{"formula": "K3ThF7", "sg": "Cm, no. 8", "xc": "r2SCAN meta-GGA", "minimum Th–F interatomic distance [Å]": 2.28, "minimum K–F interatomic distance [Å]": 2.61}
{"formula": "GdBiTe3", "sg": "R3m", "xc": "r2SCAN+rVV10", "minimum Gd–Te interatomic distance [Å]": 3.02, "minimum Bi–Te interatomic distance [Å]": 3.04}
{"formula": "RhPt12Cu3", "sg": "P4/mmm", "xc": "r2SCAN meta-GGA", "minimum Pt–Cu interatomic distance [Å]": 2.73, "dNN(Pt–Pt) [Å]": 2.73, "minimum Rh–Pt interatomic distance [Å]": 2.74}
{"formula": "CsRb2Cu2Cl6", "sg": "C2/m, no. 12", "xc": "r2SCAN+rVV10", "minimum Cu–Cl interatomic distance [Å]": 2.20, "minimum Rb–Cl interatomic distance [Å]": 3.25, "minimum Cs–Cl interatomic distance [Å]": 3.46}
{"formula": "Co2ZrIn", "sg": "P63/mmc", "xc": "r2SCAN meta-GGA", "dNN(Co–Co) [Å]": 2.26, "minimum Co–In interatomic distance [Å]": 2.67, "minimum Co–Zr interatomic distance [Å]": 2.67}
{"formula": "Ag9GaSe6", "sg": "P213, no. 198", "xc": "r2SCAN meta-GGA", "minimum Ga–Se interatomic distance [Å]": 2.37, "minimum Ag–Se interatomic distance [Å]": 2.59}
{"formula": "LaPd2Sn2", "sg": "P21/m, no. 11", "xc": "r2SCAN meta-GGA", "minimum Pd–Sn interatomic distance [Å]": 2.62, "minimum La–Pd interatomic distance [Å]": 3.29}
{"formula": "LaCu5P3", "sg": "Cmcm", "xc": "r2SCAN meta-GGA", "minimum Cu–P interatomic distance [Å]": 2.28, "dNN(Cu–Cu) [Å]": 2.43, "minimum La–P interatomic distance [Å]": 3.02}
{"formula": "K2UTeO7", "sg": "P21/c, no. 14", "xc": "r2SCAN meta-GGA", "minimum U–O interatomic distance [Å]": 1.85, "minimum Te–O interatomic distance [Å]": 1.89, "minimum K–O interatomic distance [Å]": 2.64}
{"formula": "Ba3SbP", "sg": "P21/c, no. 14", "xc": "r2SCAN+rVV10", "minimum Ba–P interatomic distance [Å]": 3.12, "minimum Ba–Sb interatomic distance [Å]": 3.47}
{"formula": "SnNbS2", "sg": "P-6m2", "xc": "r2SCAN meta-GGA", "minimum Nb–S interatomic distance [Å]": 2.48, "minimum Sn–S interatomic distance [Å]": 3.25}
{"formula": "BaY2Te4", "sg": "Pnma, no. 62", "xc": "r2SCAN+rVV10", "minimum Y–Te interatomic distance [Å]": 3.04, "minimum Ba–Te interatomic distance [Å]": 3.53}
{"formula": "CaEu2MoO6", "sg": "P21/c", "xc": "r2SCAN meta-GGA", "minimum Mo–O interatomic distance [Å]": 1.95, "minimum Ca–O interatomic distance [Å]": 2.28, "minimum Eu–O interatomic distance [Å]": 2.39}
{"formula": "Ca5Pt", "sg": "C2/m, no. 12", "xc": "r2SCAN meta-GGA", "minimum Ca–Pt interatomic distance [Å]": 2.90, "dNN(Ca–Ca) [Å]": 3.41}
{"formula": "MnPd10", "sg": "C2/m, no. 12", "xc": "r2SCAN meta-GGA", "minimum Mn–Pd interatomic distance [Å]": 2.73, "dNN(Pd–Pd) [Å]": 2.74}
{"formula": "LaIn6Bi", "sg": "Cmmm, no. 65", "xc": "r2SCAN meta-GGA", "dNN(In–In) [Å]": 2.98, "minimum In–Bi interatomic distance [Å]": 3.15, "minimum La–In interatomic distance [Å]": 3.36}
{"formula": "V6CrCo", "sg": "Pm-3, no. 200", "xc": "r2SCAN meta-GGA", "dNN(V–V) [Å]": 2.31, "minimum V–Co interatomic distance [Å]": 2.60, "minimum V–Cr interatomic distance [Å]": 2.61}
{"formula": "BaCuCm2O5", "sg": "P4/mbm", "xc": "r2SCAN meta-GGA", "minimum Cu–O interatomic distance [Å]": 1.93, "Cm–O nearest-neighbor distance [Å]": 2.31, "minimum Ba–O interatomic distance [Å]": 2.91}
{"formula": "Ba5Au2N2", "sg": "C2/m", "xc": "r2SCAN+rVV10", "minimum Ba–N interatomic distance [Å]": 2.42, "dNN(Au–Au) [Å]": 2.81}
{"formula": "C26H24Cl2CoN4O8", "sg": "P-1, no. 2", "xc": "r2SCAN+rVV10", "minimum C–Cl interatomic distance [Å]": 1.74, "minimum Co–O interatomic distance [Å]": 2.07}
{"formula": "HfNb2Sn", "sg": "P4/mmm", "xc": "r2SCAN meta-GGA", "minimum Hf–Sn interatomic distance [Å]": 2.90, "dNN(Nb–Nb) [Å]": 2.90}
{"formula": "La2FeAl3", "sg": "P63/mmc", "xc": "r2SCAN meta-GGA", "minimum Fe–Al interatomic distance [Å]": 2.74, "minimum La–Al interatomic distance [Å]": 3.28}
{"formula": "Pd2Pt6B", "sg": "Fm-3m, no. 225", "xc": "r2SCAN meta-GGA", "minimum Pt–B interatomic distance [Å]": 2.08, "minimum Pd–Pt interatomic distance [Å]": 2.85}
{"formula": "Ba6Ag5Ga", "sg": "Immm, no. 71", "xc": "r2SCAN meta-GGA", "minimum Ba–Ga interatomic distance [Å]": 3.49, "minimum Ba–Ag interatomic distance [Å]": 3.51}
{"formula": "La3Y4Te8", "sg": "C2/m", "xc": "r2SCAN+rVV10", "minimum Y–Te interatomic distance [Å]": 3.07, "minimum La–Te interatomic distance [Å]": 3.14}
{"formula": "LaCuAl6", "sg": "P4/mmm", "xc": "r2SCAN meta-GGA", "dNN(Al–Al) [Å]": 2.51, "minimum Cu–Al interatomic distance [Å]": 2.55, "minimum La–Al interatomic distance [Å]": 3.31}
{"formula": "Y2Mn3Si5", "sg": "P4/mnc, no. 128", "xc": "r2SCAN meta-GGA", "minimum Mn–Si interatomic distance [Å]": 2.39, "minimum Y–Si interatomic distance [Å]": 2.79}
{"formula": "NaLi2TcO4", "sg": "I-42m, no. 121", "xc": "r2SCAN meta-GGA", "minimum Tc–O interatomic distance [Å]": 1.83, "minimum Li–O interatomic distance [Å]": 1.99, "minimum Na–O interatomic distance [Å]": 2.34}
{"formula": "EuRhIn", "sg": "Pnma, no. 62", "xc": "r2SCAN meta-GGA", "minimum Rh–In interatomic distance [Å]": 2.77, "minimum Eu–Rh interatomic distance [Å]": 3.09}
{"formula": "Zr2SbSe6", "sg": "C2/m, no. 12", "xc": "r2SCAN+rVV10", "minimum Zr–Se interatomic distance [Å]": 2.67, "minimum Sb–Se interatomic distance [Å]": 2.75}
{"formula": "Nb4InC2As", "sg": "P-6m2, no. 187", "xc": "r2SCAN meta-GGA", "minimum Nb–C interatomic distance [Å]": 2.19, "minimum Nb–As interatomic distance [Å]": 2.65, "minimum Nb–In interatomic distance [Å]": 3.04}
{"formula": "Ti3Cu3Ga2", "sg": "Pmmm, no. 47", "xc": "r2SCAN meta-GGA", "dNN(Cu–Cu) [Å]": 2.60, "minimum Ti–Ga interatomic distance [Å]": 2.61, "minimum Ti–Cu interatomic distance [Å]": 2.62}